DFT results

- wurtzite Zn$_{0.67}$Mg$_{0.33}$O with 8.33% Li on the cation sublattice compensated by V_O on 4.17% of O sites, zero pressure, one Zn$_{28}$Mg$_{16}$Li$_4$O$_{46}$ SQS, single-domain state: r2SCAN+rVV10 (remark: not checked against measurements) piezoelectric stress constant e33 1.46 C m⁻², piezoelectric stress constant e31 -0.56 C m⁻², piezoelectric stress constant e15 -0.44 C m⁻², effective e$_{31}$ of a clamped film -1.39 C m⁻²